r²SCAN gives an In atom (bonded to 4 O and 1 H; to 4 O without the defect; 1.85 Å from the defect) at an O vacancy holding one H (charge -1; as H on metal; the missing O was bonded to 2 Ga and 1 Zn; nearest metals Zn at 1.4 Å, Ga at 1.4 Å, Ga at 2.0 Å, Zn at 3.4 Å and Zn at 3.7 Å) in a-InGaZnO4 model prepared by cooling at 3 K/ps (remark: such values missed their lab check, which had only other elements; a learned potential made the glass; it may ionize in a larger cell; metals trap two of the electrons, and in HSE06 such forms are almost never as stable as charge +1) a nuclear quadrupole interaction constant C_Q(¹¹⁵In) of 303 MHz and an EFG asymmetry parameter η of 0.41.